DFT results

crystal; case; theory; remark; product complex (PC) electronic energy relative to infinitely separated reactants [kJ/mol]
the aqueous cleavage of the Si-Ge bond of SiF3-GeH3 (a cluster model of SiGe) by HF; 3 further explicit waters, etchant at 1 mol/L, associative path; ωB97M-V/SMD//B3LYP-D4; this method missed its lab check; -140.0
cleavage of the Si-H bond in Si(OH)₃-H by aqueous F⁻; 3 additional explicit water molecules, 1 M etchant, associative mechanism; ωB97M-V/SMD//B3LYP-D4; this method missed its lab check; -99.5
the aqueous oxidation of the Si-Si bond of SiH2(OH)-Si(SiH3)2GeH3 (a cluster model of SiGe) by H2O2; 3 further explicit waters, etchant at 1 mol/L, multistep oxidation; ωB97M-V/SMD//B3LYP-D4; this method missed its lab check; -548.1
the aqueous cleavage of the Si-N bond of Si(NH2)3-NH2 (a cluster model of silicon nitride) by OH⁻ with N(CH3)4⁺; 3 further explicit waters, etchant at 1 mol/L, its parts already together, associative path; ωB97M-V/SMD//B3LYP-D4; this method missed its lab check; -103.7
OH⁻ attack on a SiH₂(OH)-GeH₃ cluster representing SiGe with Si–Ge bond rupture in aqueous medium; 3 additional explicit water molecules, 1 M etchant, associative mechanism; ωB97M-V/SMD//B3LYP-D4; this method missed its lab check; -152.8
aqueous cleavage of the Si-Si bond of SiH(OH)-SiH2 in the ring SiH(OH)(SiH2)4 (a cluster model of amorphous silicon) by HF2⁻; 3 additional explicit water molecules, 1 M etchant, associative mechanism; ωB97M-V/SMD//B3LYP-D4; this method missed its lab check; -178.0
attack by HF₂⁻(aq) on the SiON model cluster Si(NH₂)(OH)₂-OSiH₃ with rupture of the Si–O bond; 3 additional explicit water molecules, 1 M etchant, associative mechanism; ωB97M-V/SMD//B3LYP-D4; this method missed its lab check; -87.6
Si–O bond-breaking reaction of the SiO₂ model cluster SiF₃-OSiH₃ with HF and AcOH in water; 3 extra explicit H2O, [preassociated etchant] = 1 M, associative mechanism; ωB97M-V/SMD//B3LYP-D4; this method missed its lab check; -58.4
the aqueous cleavage of the Si-Si bond of SiH(SiH3)2-SiH3 (a cluster model of silicon) by F⁻ with NH4⁺; 3 further explicit waters, etchant at 1 mol/L, its parts already together, associative path; ωB97M-V/SMD//B3LYP-D4; this method missed its lab check; -71.1
the aqueous cleavage of the B-O bond of B(OH)2-OSi(OH)3 (a cluster model of borosilicate glass) by HF; 3 further explicit waters, etchant at 1 mol/L, associative path; ωB97M-V/SMD//B3LYP-D4; this method missed its lab check; -47.1
HF₂⁻ attack on a Ge(OH)₃-OGeH₃ cluster representing GeO₂ with Ge–O bond rupture in aqueous medium; 3 additional explicit water molecules, 1 M etchant, associative mechanism; ωB97M-V/SMD//B3LYP-D4; this method missed its lab check; -92.7
aqueous cleavage of the Ti-N bond of Ti(OOH)(OH)2-NHTi(OH)3 (a cluster model of titanium nitride in peroxide) by H3PO4; plus 3 explicit H2O, etchant conc. 1 M, route beginning with attachment of the incoming group to the metal; ωB97M-V/SMD//B3LYP-D4; "this method missed its lab check; includes the metal's uptake of water; the metal may hold too few waters; forms with a further bridge, which can be much lower, were left out"; -154.4
HF-induced splitting of Si(NH₂)₃-NHBH₂ (SiBN model cluster) at its Si–N bond under aqueous conditions; 3 additional explicit water molecules, 1 M etchant, associative mechanism; ωB97M-V/SMD//B3LYP-D4; this method missed its lab check; -155.4
the aqueous cleavage of the Si-Si bond of Si(SiH3)(OH)2-SiH3 (a cluster model of silicon) by OH⁻; 3 further explicit waters, etchant at 1 mol/L, associative path; ωB97M-V/SMD//B3LYP-D4; this method missed its lab check; -185.6
the aqueous cleavage of the Si-Ge bond of Si(OSiH3)3-GeH3 (a cluster model of SiGe under its native oxide) by OH⁻; 3 further explicit waters, etchant at 1 mol/L, associative path; ωB97M-V/SMD//B3LYP-D4; this method missed its lab check; -178.9
scission of the germanium–oxygen bond in Ge(OH)₃-OSi(OH)₃ (a molecular model for the oxide of SiGe) by HF in water; 3 additional explicit water molecules, 1 M etchant, associative mechanism; ωB97M-V/SMD//B3LYP-D4; this method missed its lab check; -57.8